Computed values

| crystal | symmetry | system | functional | remark | result | observed |
|---|---|---|---|---|---|---|
| Na3TaNb2O9 | Amm2 | - | PBE | - | calculated E_gap 2.08 eV | - |
| ordered GaP0.75As0.25 | Amm2 | Ge(Ga) defect (next to 2 As and 2 P), site fraction 1/16 | r2SCAN+D3(BJ)-ATM | - | ΔE_sub 1.89 eV | - |
| B2 ruthenium aluminide | Pm-3m | - | PBE | - | density of states within about 0.2 eV of the Fermi energy 0.785 states/eV per atom; average Fermi velocity 5.611 10⁵ m/s | - |
| ordered Cd0.5Zn0.5S | P3m1 | - | Stillinger-Weber (force field) | - | mean atomic volume 22.1 Å³/atom | - |
| In3P2As | I-4m2 | - | r2SCAN | - | C44 43.01 GPa; ν_VRH 0.285; polycrystalline P-wave velocity 4.645 km s⁻¹; transverse wave speed cT in a polycrystalline solid 2.545 km s⁻¹; Debye temperature derived from elastic moduli 282.9 K | - |
| rocksalt potassium hydride(110) slab | - | 15.9 Å thin film | LAK | - | VBM depth below vacuum 3.66 eV | - |
| Hf2TiN3 | I4/mmm | (110) surface, 6.7 Å film | PBE | - | surface energy per unit area 1.41 J m⁻² | - |
| α-vanadium pentoxide(010) slab | Pmmn | 11.6 Å thin film | r2SCAN | - | average nearest-neighbor distance ⟨dNN⟩ 1.698 Å; slab thickness between the outermost nuclei 10.16 Å; minimum atomic pair distance r_min 1.590 Å | - |
| WSTe | P-6m2 | neutral S vacancy, 24-atom cell | LDA | doubtful | M_tot per cell 0.127 μ_B; largest atomic spin magnetic moment 0.030 μ_B | - |
| Sn2GeSeTe2 | P3m1 | - | PET-OMAD-S (machine-learned potential) | - | bulk modulus K 38 GPa | - |
| In4AlPAs4 | Cm | neutral V(As) defect (site 2 of 4), 30 atoms/cell | WC | doubtful | M_tot per cell 0.000 μ_B; largest atomic spin magnetic moment 0.000 μ_B | - |
| WSSe | - | neutral W vacancy in a sheet, 36-atom cell, from the pure elements | PBE | doubtful: it includes the strain energy of another functional's geometry | ΔEf 5.71 eV | - |
| ordered Mg0.75Zn0.25O | Amm2 | - | PW91 | - | energy of mixing ΔE_mix (reference states: ZnO and MgO, both in space group P42/mnm) -5.491 meV atom⁻¹ | - |
| Sn2Ge3 | C2/m | (100) surface, 12.5 Å film, hydrogen-capped | PBE | - | slab thickness between the outermost non-H nuclei 11.38 Å; closest contact distance among atoms other than hydrogen 2.474 Å | - |
| LiPdGa2 | Fm-3m | neutral V(Pd) defect, vs. pure elements, 32 atoms/cell | PBE | doubtful: it includes the strain energy of another functional's geometry | ΔEf 2.09 eV | - |
| TiSiGe | F222 | Nb(Ti) defect (next to 4 Ge and 6 Si), 8.33% Nb substitution | PBE | - | density of states within about 0.4 eV of the Fermi energy 0.354 states/eV per atom | - |
| BaSrTi2O6 (BST50) | Cm | N(O) defect (site 4 of 4), 16.7% N substitution | PBE | - | lattice parameter a 5.696 Å; length of lattice vector b 5.674 Å; unit-cell edge length c 8.038 Å; mean separation between the doped site and its nearest neighbour (NN) 2.064 Å; relative change in mean atomic volume 1.243 % | - |
| CsY2CAs | P4mm | with +1% equibiaxial strain parallel to (001) in the ordered crystal's frame | PBE0 | - | calculated largest Eg near the Fermi energy 1.844 eV; calculated electronic gap between occupied and empty levels 1.844 eV | - |
| Fe | Fm-3m | (111) surface, 5.9 Å film | PBEsol | doubtful | WF 5.31 eV | Fe (bcc, Im-3m): work function 4.81 eV (single crystal, (111) face, photoemission) |
| Al2CS(11-20) slab | R-3m | 4.8 Å thin film | PBE | - | WF 4.05 eV | - |
| ordered Hf0.5Ti0.5O2(010) slab | P21/m | 3.6 Å thin film | PBE | - | average nearest-neighbor distance ⟨dNN⟩ 1.875 Å; slab thickness between the outermost nuclei 2.572 Å; minimum atomic pair distance r_min 1.806 Å | - |
| ordered In0.5Al0.5As | P3m1 | - | PBEsol | - | heat of formation -0.29 eV atom⁻¹ | - |
| Sb2SeTe2 | - | freestanding sheet | PBE | - | lattice parameter a 4.234 Å; thickness d from the bottommost to the topmost atom 7.280 Å | - |
| Ag3Cu3AlSn | Pm | Zn(Cu) defect (site 1 of 3), site fraction 1/12 | PBE | - | ΔE_sub -0.17 eV | - |
| beta-sodium disulfide(11-20) slab | - | 4.5 Å thin film | PBE | - | average nearest-neighbor distance ⟨dNN⟩ 2.440 Å; slab thickness between the outermost nuclei 2.417 Å; minimum atomic pair distance r_min 2.156 Å | - |
| Sn3Si2C4Ge | P1 | - | HSE06 | - | calculated E_gap 1.20 eV | - |
| AgRu(11-20) slab | P-6m2 | 8.1 Å thin film | PBEsol | - | calculated E_gap 0.00 eV | - |
| Cs2SnI4Cl2 | I4/mmm | - | PET-OMat-S (machine-learned potential) | - | mean atomic volume 44.9 Å³/atom | - |
| Hf4TiSnS12 | P-1 | - | r2SCAN+D3(BJ) | - | lattice parameter a 6.878 Å; length of lattice vector b 6.879 Å; unit-cell edge length c 9.506 Å; density 5.328 g/cm³; average nearest-neighbor distance ⟨dNN⟩ 2.502 Å; mean interlayer distance 5.857 Å | - |
| PtNiO4 | C2/m | freestanding sheet, 2 ML | vdW-DF-C09 | - | electron affinity 6.90 eV | - |
| ordered In0.5Ga0.5Bi(001) slab | P-4m2 | 19.1 Å thin film | PBEsol | - | average nearest-neighbor distance ⟨dNN⟩ 2.999 Å; slab thickness between the outermost nuclei 17.98 Å; minimum atomic pair distance r_min 2.949 Å | - |
| Hf3TaC4 | P-43m | - | PET-MAD-S 1.6 (machine-learned potential) | - | heat of formation -0.49 eV atom⁻¹ | - |